First-principles data

compound & system & theory & remark & Mn–V pair migration energy along [-101] (Cu sites) [eV] & Mn–V pair migration energy along [1-21] (Cu sites) [eV] \\
\hline
Mn diffusion along the coincidence interface of Cu(111) with bcc Ta(110) & CSL-type match of 14:10 surface cells, in-plane rotation 10.2°, Ta strain 3.1% and -2.7% & r2SCAN meta-GGA & this method missed its lab check; an idealized interface; may depend on the cell's width & 1.18 & 1.18 \\